Compound; Case; Theory; Remark; log10 of the net turnover frequency in s⁻¹ at 150 °C, neglecting competing reactions; log10 of the net turnover frequency in s⁻¹ at 250 °C, neglecting competing reactions; log10 of the net turnover frequency in s⁻¹ at 350 °C, neglecting competing reactions
amorphous SiO2 with 4.1 OH/nm²; "reaction O-[C5H13O2Si]* + Hf(OtBu)4 → O-Hf(OtBu)3* + [C5H13O2Si]OtBu (Hf(OtBu)4 = tetrakis(tert-butoxo)hafnium) at a full inhibitor layer of trimethoxy(propyl)silane (bound by Si(nPr)(OMe)3 + H* → SiC5H13O2* + CH4O; 2.8 per nm²), less one molecule per cell,, 1.45 nm² cell, gas at 10 Pa"; transition-state theory on optB88-vdW//r²SCAN+rVV10; "not checked against measurements; an unconfirmed saddle; crowded by its periodic images; one patch of a glass that a learned potential made; the separated products may be too high; the slab has a lower form; with estimated vibrations"; -21.5; -19.1; -17.4
(0001) surface of β-Si3N4 with 6.0 OH and 6.0 NH groups per square nanometre; "reaction O-[C3H9Si]* + HfCl4 → O-HfCl3* + [C3H9Si]Cl at a full inhibitor layer of (dimethylamino)trimethylsilane (bound by SiMe3(NMe2) + H* → SiC3H9* + C2H7N; 2.0 per nm²), 1.50 nm² cell, gas at 10 Pa"; transition-state theory on r²SCAN+rVV10; "not checked against measurements; the slab has a lower form; with estimated vibrations"; -19.4; -15.9; -13.5